{"compound": "tetragonal ordered Hf0.5Zr0.5O2", "space_group": "#125", "method": "GW (G₀W₀@r²SCAN)", "calculated E_gap [eV]": 5.87}
{"compound": "monoclinic PuCeCs2Se4", "space_group": "#10", "method": "HSE06 hybrid DFT", "calculated E_gap [eV]": 2.45}
{"compound": "C3H6N14O2", "space_group": "P-1", "method": "r²SCAN+rVV10", "calculated E_gap [eV]": 3.62}
{"compound": "orthorhombic BiPtLa3", "space_group": "#62", "method": "r²SCAN+rVV10", "calculated E_gap [eV]": 0.00}
{"compound": "Ag2PdF4", "space_group": "P21/c", "method": "HSE06 hybrid DFT", "calculated E_gap [eV]": 2.87}
{"compound": "TlI-type SnS", "method": "HSE06 hybrid DFT", "calculated E_gap [eV]": 0.56, "expt.": "SnS (orthorhombic, Pnma): band gap 1.08 eV"}
{"compound": "trigonal Nb2CaO6", "space_group": "#162", "method": "HSE06 hybrid DFT", "calculated E_gap [eV]": 5.17}
{"compound": "monoclinic RuSbO4", "space_group": "#13", "method": "HSE06 hybrid DFT", "calculated E_gap [eV]": 1.72}
{"compound": "NiCoFeO4", "space_group": "Imma", "method": "HSE06 hybrid DFT", "calculated E_gap [eV]": 2.49}
{"compound": "monoclinic RuLiNa2F6", "space_group": "#14", "method": "HSE06 hybrid DFT", "calculated E_gap [eV]": 2.74}
{"compound": "Ca3Zn8Sn3", "space_group": "Immm", "method": "r2SCAN meta-GGA", "calculated E_gap [eV]": 0.00}
{"compound": "Li4NiPtO6", "space_group": "C2", "method": "r²SCAN+U", "calculated E_gap [eV]": 1.03}
{"compound": "cubic MoCu3Te4", "space_group": "#215", "method": "HSE06 hybrid DFT", "calculated E_gap [eV]": 0.00}
{"compound": "monoclinic Ba6AsTe2I3", "space_group": "#12", "method": "HSE06 hybrid DFT", "calculated E_gap [eV]": 0.00}
{"compound": "cubic HfURb2O6", "space_group": "#225", "method": "r2SCAN meta-GGA", "calculated E_gap [eV]": 2.19}
{"compound": "orthorhombic TiK2PoS2", "space_group": "#63", "method": "HSE06 hybrid DFT", "calculated E_gap [eV]": 1.14}
{"compound": "orthorhombic AlPdSr", "space_group": "#62", "method": "r2SCAN meta-GGA", "calculated E_gap [eV]": 0.00}
{"compound": "cubic SnRh7", "space_group": "#225", "method": "r2SCAN meta-GGA", "calculated E_gap [eV]": 0.00}
{"compound": "monoclinic Cu8TeS4", "space_group": "#8", "method": "r2SCAN meta-GGA", "calculated E_gap [eV]": 0.00}
{"compound": "BaSnSi3O9", "space_group": "P-6c2", "method": "HSE06 hybrid DFT", "calculated E_gap [eV]": 5.80}
{"compound": "monoclinic Ru2BaLiO8", "space_group": "#12", "method": "HSE06 hybrid DFT", "calculated E_gap [eV]": 0.00}
{"compound": "rhombohedral SnZr2N", "space_group": "#166", "method": "r2SCAN meta-GGA", "calculated E_gap [eV]": 0.00}
{"compound": "orthorhombic Th2Se5", "space_group": "#60", "method": "HSE06 hybrid DFT", "calculated E_gap [eV]": 1.36}
{"compound": "Ba6IrPt2", "space_group": "R-3", "method": "r2SCAN meta-GGA", "calculated E_gap [eV]": 0.00}